Calculated properties

BeCd₂SeTe₂ (#44) by r2SCAN -> unit-cell parameter a 4.241 Å, b lattice parameter 4.298 Å, cell parameter along the c axis 18.80 Å
InGa₃Al₄P₈ (#160), Ge replacing Al (site 2 of 4), site fraction 1/12 by r2SCAN -> unit-cell parameter a 3.912 Å, cell parameter along the c axis 76.32 Å, ⟨d_NN⟩ (dopant site, 4-fold coordination) 2.413 Å, atomic volume change ΔΩ/Ω_0 0.110 %
BaCa₂Mg₉ (#12), Cu replacing Mg (site 2 of 3), site fraction 1/27 by r2SCAN -> unit-cell parameter a 10.84 Å, b lattice parameter 6.257 Å, cell parameter along the c axis 10.63 Å, ⟨d_NN⟩ (dopant site, 6-fold coordination) 2.960 Å, atomic volume change ΔΩ/Ω_0 -1.682 %
NbNi₂Al₃ (#123) by r2SCAN -> unit-cell parameter a 2.870 Å, cell parameter along the c axis 9.694 Å, crystallographic density D_x 6.058 g cm⁻³, average nearest-neighbor distance 2.533 Å, closest atom–atom distance 2.463 Å
Zn₂Sn₂PSb₃ (#5) by r2SCAN -> unit-cell parameter a 13.71 Å, b lattice parameter 6.164 Å, cell parameter along the c axis 6.143 Å
In₄GaP₅ (#82) by r2SCAN -> unit-cell parameter a 9.187 Å, cell parameter along the c axis 5.817 Å
Cd₆S₂Se₃Te (#156) by PBEsol -> unit-cell parameter a 4.281 Å, cell parameter along the c axis 21.07 Å
Mn2Ga3 (P4/m) by r2SCAN -> unit-cell parameter a 6.100 Å, cell parameter along the c axis 3.829 Å